First-principles data

SnC (space group P-4m2) / r²SCAN / formation energy: 1.2 eV per atom
KMgAsO4 (space group I-4) / HSEsol / electron effective mass: 0.49 electron masses